Computed values

Within SOGGA, the (100) surface of Y3Pt (Pnma) (7.0 Å film) is found to have a workfunction of 2.46 eV.
Within HSE06, the (10-11) surface of AlB2 (P6/mmm) (10.2 Å film) (remark: doubtful) is found to have a workfunction of 4.28 eV.
Within HISS, the (001) Ta2Pt4Ni3 surface (No. 12) (7.5 Å film) is found to have a workfunction of 4.84 eV.
the (100) ScAuAg surface (No. 129) (3.5 Å film) was studied in optB88-vdW, where its workfunction equals 4.36 eV.
Within HSE06, the (010) La3FeAu surface (No. 12) (3.8 Å film) is found to have a workfunction of 2.27 eV.
A (001) film of AlSn4 (about 13 Å thick, with In for the outermost Sn) was studied in PBEsol, where its workfunction equals 3.93 eV.
Within PBEsol, a (11-20) film of Hf4Sb2AsP (about 8 Å thick, with Bi for the outermost P) is found to have a workfunction of 4.18 eV.
A (100) film of HfPd2Cu (about 8 Å thick ({110} on the underlying tetragonal axes), with Li for the outermost Cu) was studied in HSE06, where its workfunction equals 3.83 eV.